Calculated properties

At the r²SCAN level, an ordered alloy with Ge on 1 of 8 Si sites in Si [Fd-3m] (neutral Si7Ge cell of symmetry P-43m, in tension along [111], other stresses relaxed) shows a length of the most stretched Si–Si bond at 22.5% tensile strain of 2.925 angstrom.